First-principles data

We ran PW91 on In3W (Fm-3m) and found that its energy of formation is 0.91 eV per atom.
We ran PBEsol on Ta3NbC4 (Cmmm) and found that its energy of formation is -0.67 eV per atom.
We ran PBEsol on MgInAlO4 (R3m) and found that its energy of formation is -2.48 eV per atom.
We ran LDA on Ta2VN3 (P-6m2) and found that its energy of formation is -1.59 eV per atom.
When Nb2Zr2CN (P4mm) is calculated with r2SCAN, the energy of formation is -0.72 eV per atom.
When Pd2CuSb (P3m1) is calculated with PET-OMat-S (machine-learned potential), the energy of formation is 0.06 eV per atom.
When HfZrTi2N4 (P4/mmm) is calculated with r2SCAN, the energy of formation is -1.88 eV per atom.
When MoNb2N3 (P-6m2) is calculated with PET-OMAD-S (machine-learned potential), the energy of formation is -1.08 eV per atom.
When Zn4SeTe3 (P-4m2) is calculated with PBEsol, the energy of formation is -0.45 eV per atom.
When Ta2NbN3 (P-6) is calculated with MACE-MPA-0 (machine-learned potential), the energy of formation is -1.01 eV per atom.
When GaAlP2 (I-42d) is calculated with PBEsol, the energy of formation is -0.49 eV per atom.
When ZrTiGe2 (R-3m) is calculated with PBEsol, the energy of formation is -0.67 eV per atom.